Computed values

| Compound | System | Functional | Remark | Result |
|---|---|---|---|---|
| SiO2(101) surface (α-cristobalite) bearing 4.9 OH/nm² as single silanols | reaction O-Fe(iPr-amd)* + H2 → O-FeH* + HiPr-amd (co-reactant's ligand exchange; following O-H* + Fe(iPr-amd)2 → O-Fe(iPr-amd)* + HiPr-amd; the grafted Fe is bonded to one O and one OH of the surface; iPr-amd = N,N'-diisopropylacetamidinato), 1.63 nm² cell | rev-vdW-DF2//r2SCAN+rVV10 | not checked against measurements | adsorption energy before reaction (negative if bound) -0.08 eV; overall reaction energy, from separated reactants to separated products 1.35 eV; E(adsorbed products) − E(separated reactants), before desorption -0.23 eV; desorption energy E_des (gaseous product) 1.57 eV |
| otherwise H-saturated Si(001)(2×1) containing rebonded SB steps | reaction SiH3Cl(g) → SiH2Cl* + H* (dissociative adsorption) at the two atoms of the upper terrace's last dimer (bare Si and bare Si), 4.73 nm² cell | RPBE//r2SCAN+rVV10 | not checked against measurements | adsorption energy before reaction (negative if bound) 0.20 eV; reaction energy ΔE, separated reactants → product -1.74 eV |
| hydroxylated (0001) surface of α-Al2O3 with a bridging OH density of 15.3 nm⁻² | reaction O-H* + Ga2Cl6 → O-Ga2Cl5* + HCl (first ligand exchange), 1.37 nm² cell | HSE06-D3(BJ)//r2SCAN+rVV10 | not checked against measurements; a bond of the adsorbed molecule has already changed | adsorption energy before reaction (negative if bound) -2.73 eV |
| β-Si3N4(0001) with a NH2 coverage of 6.0 nm⁻² and a NH coverage of 6.0 nm⁻² | etch step (*N)2(*NH)SiF + HBr(g) → (*N)2SiBrF···*NH2 (HBr adding across the Si-N back bond (to *NH)), 1.50 nm² cell | ωB97M-V//r2SCAN+rVV10 with a CCSD(T) cluster correction | not checked against measurements; a proton is already shared or passed in the adsorbed state | adsorption energy before reaction (negative if bound) -1.09 eV |
| hydroxylated m-ZrO2(-111) surface bearing 2.3 terminal and 2.3 bridging OH plus 2.3 H2O per nm² | reaction O-H* + ZrCp(NMe2)3 → O-Zr(C5H5)(NMe2)2* + HNMe2 (first ligand exchange), 1.33 nm² cell | RPBE//r2SCAN+rVV10 | not checked against measurements | adsorption energy before reaction (negative if bound) 0.57 eV; overall reaction energy, from separated reactants to separated products -0.29 eV; energy change from the separated reactants to the separated products, at the energetically preferred site found -0.14 eV; E(adsorbed products) − E(separated reactants), before desorption 1.01 eV |
| clean InAs(001) with the β2(2×4) reconstruction | reaction Ga(C2H5)3(g) → Ga(C2H5)2* + C2H5* (dissociative adsorption; Ga(C2H5)2 goes to the As atom and C2H5 to the In atom) at a threefold atom at the trench's edge and the dimer atom that it bears (bare In and bare As), 2.96 nm² cell | rev-vdW-DF2//r2SCAN+rVV10 | not checked against measurements | adsorption energy before reaction (negative if bound) -0.76 eV; reaction energy ΔE, separated reactants → product -1.12 eV |
| otherwise unpassivated GaN(10-10) surface | reaction H2(g) + Cl* → H* + HCl(g) (exchange with a surface group; the molecule's H atom bonds to the surface group's Cl atom, and the rest of the molecule stays on the surface) at a surface Ga atom, a neighbouring N bears H, 1.32 nm² cell | HSE06-D3(BJ)//r2SCAN+rVV10 | not checked against measurements | adsorption energy before reaction (negative if bound) -0.21 eV; overall reaction energy, from separated reactants to separated products 1.23 eV |
| hydroxylated m-HfO2(-111) surface bearing 2.3 terminal and 2.3 bridging OH plus 2.3 H2O per nm² | reaction O-H* + Ti(OiPr)4 → O-Ti(OiPr)3* + iPrOH (first ligand exchange), 1.31 nm² cell | r2SCAN+rVV10 | not checked against measurements | adsorption energy before reaction (negative if bound) -2.37 eV; overall reaction energy, from separated reactants to separated products -1.90 eV; energy change from the separated reactants to the separated products, at the energetically preferred site found -2.28 eV; E(adsorbed products) − E(separated reactants), before desorption -1.89 eV |
| H/Ge(110) surface, H-covered everywhere but the reaction site | reaction SiF4(g) → SiF3* + F* (dissociative adsorption) at two bonded surface atoms (bare Ge and bare Ge), 1.36 nm² cell | RPBE//r2SCAN+rVV10 | not checked against measurements | adsorption energy before reaction (negative if bound) 0.19 eV; reaction energy ΔE, separated reactants → product 0.17 eV |
| 4H-SiC(11-20) (rest of the surface covered with H) | reaction GeH4(g) → GeH3* + H* (dissociative adsorption; GeH3 goes to the C atom and H to the Si atom) at two bonded surface atoms (bare Si and bare C), 1.07 nm² cell | HSE06-D3(BJ)//r2SCAN+rVV10 | not checked against measurements | reactant adsorption energy (negative if bound) -0.54 eV; product energy relative to the isolated reactants -2.77 eV; ΔE from the isolated reactants to the product at the lowest-energy site found -3.29 eV |
| uncovered AlN(10-10) surface | reaction MeOH → OMe* + H* (dissociative adsorption), 0.93 nm² cell | HSE06-D3(BJ)//r2SCAN+rVV10 | not checked against measurements | adsorption energy before reaction (negative if bound) -1.60 eV; reaction energy ΔE, separated reactants → product -3.11 eV |
| ZnF2(110) carrying one additional ZnF2 formula unit | ligand transfer F* + SiHCl(CH3)2 → Cl* + SiHF(CH3)2, which hands Cl to the added Zn atom (originally bonded to 5 F), 1.65 nm² cell | ωB97M-V//r2SCAN+rVV10 | not checked against measurements | adsorption energy before reaction (negative if bound) -1.04 eV; energy of the adsorbed products relative to the separated reactants, before desorption -1.54 eV; overall reaction energy for the lowest-energy surface structure found, separated reactants to separated products -0.80 eV |
| otherwise unpassivated InN(10-10) surface | reaction GeH4(g) + NH2* → NH(GeH3)* + H2(g) (exchange with a surface group; the two bonds swap partners) at a surface In atom, a neighbouring N bears H, 1.61 nm² cell | HSE06-D3(BJ)//r2SCAN+rVV10 | not checked against measurements; the surface rearranged as it relaxed | adsorption energy before reaction (negative if bound) -0.54 eV; overall reaction energy, from separated reactants to separated products 0.02 eV; E(adsorbed products) − E(separated reactants), before desorption -0.16 eV; desorption energy E_des (gaseous product) 0.18 eV |
| chlorine-passivated Si0.5Ge0.5(100)-2×1 surface with a single Cl bonded to every dimer atom | etch step H(g) → H (on the site's neighbour Si), with none of the surface's bonds parted (the first reaction of H• near the Si-Si back bond of (*Si)2SiCl2; once the site has reacted with 1 Cl2), near the site: one Si that starts bonded to Si at 2.33, Si at 2.35, Si at 2.35 and Ge at 2.41 Å, 1.22 nm² cell | RPBE//r2SCAN+rVV10 | not checked against measurements; includes the strain of a crowded layer; one random arrangement of the alloy | reactant adsorption energy (negative if bound) 0.07 eV; ΔE (separated reactants → product) -0.66 eV |